DFT results

Formula  Symmetry  Functional  Result
CaIrPdGa₂  P4/nmm  r2SCAN meta-GGA  mean Bader basin volume V_Bader of Ca 13.5 Å^3; mean Bader basin volume V_Bader of Ir 26.9 Å^3; mean Bader basin volume V_Bader of Pd 21.4 Å^3; mean Bader basin volume V_Bader of Ga 15.0 Å^3
KCdCrF₆  P-31c  r2SCAN+U  mean Bader basin volume V_Bader of K 20.7 Å^3; mean Bader basin volume V_Bader of Cd 15.2 Å^3; mean Bader basin volume V_Bader of Cr 7.5 Å^3; mean Bader basin volume V_Bader of F 16.5 Å^3